Computed values

SiH$_3$N(CH$_3$)$_2$ on the Si-terminated PtSi(011) surface (axes b < a < c) with a precoverage of 17.7 Pt per nm², surface cell area 1.58 nm² by rev-vdW-DF2 (remark: an adsorbed state may be short-lived; it may split as it lands) => nearest-neighbour N_ads–Pt_surf distance 2.20 Å, d_C–N of the adsorbed species 1.49 Å, d_N–Si of the adsorbed species 1.81 Å, longest intra-adsorbate Si-H bond length 1.51 Å